DFT results

We ran r²SCAN+rVV10 on the band of the antisymmetric C-H stretch of CH3 bonded to Si (6 modes per cell) at the reacting site after the step O-H* + SiMe3(NMe2) → O-SiMe3* + HNMe2 on (2×1)-reconstructed Si(100) surface with each dimer capped by one OH and one H and all OH on the same side of the row (A_cell = 1.2 nm²) (remark: not checked against measurements; this method's intensities are noisy on Si and Ge, and weak ones by twofold or more; the product may have lower forms) and found that its absolute IR intensity A per cell (E-field perpendicular to the surface) is 19 km/mol.
When the band of the C-C stretch of CH bonded to two C (mixed with the bend of CH bonded to two C; the 2nd highest in wavenumber of 4 such; one mode per cell) at the reacting site after the step O-H* + SiPh(OMe)3 → O-SiPh(OMe)2* + MeOH on amorphous SiO2 with 4.1 OH per nm² (1.5 nm² cell) is calculated with GGA-PBEsol (remark: not checked against measurements; one small patch, and a learned potential made the glass; the product may have lower forms), the absolute IR intensity A per cell (E-field perpendicular to the surface) is 0.0 km/mol.
We ran GGA-PBEsol on the band of the bend of NH bonded to two Si (mixed with the antisymmetric Si-N stretch of NH bonded to two Si; 9 modes per cell) on β-Si3N4(0001) with 6.0 Cl and 6.0 NH per nm² (A_cell = 1.5 nm²) (remark: not checked against measurements) and found that its absolute IR intensity A per cell (E-field perpendicular to the surface) is 90 km/mol.